| Compound | Space group | Case | Method | Remark | Average electron effective mass [m_0] | experiment |
|---|---|---|---|---|---|---|
| HfSiO4 (hafnium(IV) silicate) | Cmmm, no. 65 | - | PBEsol | - | 0.52 | - |
| GaP (gallium monophosphide) | - | - | PBE | doubtful | 0.10 | electron mass = 0.35 m_e (zincblende, X minimum) |
| WMoSe2S2 | P-6m2, no. 187 | 2/2 superlattice | GLLB-SC | doubtful | 0.52 | - |
| BaSrMg4Bi4 | P-3m1, no. 164 | 1/1 superlattice | LDA | - | 0.03 | - |
| KTlTeCl6 | F-43m, no. 216 | 1/1 superlattice | PBE | - | 0.45 | - |
| CsCl-type caesium bromide | - | - | TPSS | - | 0.31 | - |
| SrO2 (strontium dioxide) | I4/mmm, no. 139 | - | PBEsol | - | 0.59 | - |
| MgCdZn2S4 | P3m1, no. 156 | 2/2 superlattice | PBEsol | - | 0.18 | - |
| KLaHfTiO6 | Pm | 1 + 1 superlattice | optB88-vdW | - | 1.13 | - |
| YTaO4 | I-4m2 | - | PBEsol | doubtful | 0.48 | - |
| CsRbO2 | Pmmn, no. 59 | 1/1 superlattice | PBEsol | - | 0.61 | - |
| AlGaAsP | Pmm2, no. 25 | 4/4 superlattice | PBE+D3 | - | 0.19 | - |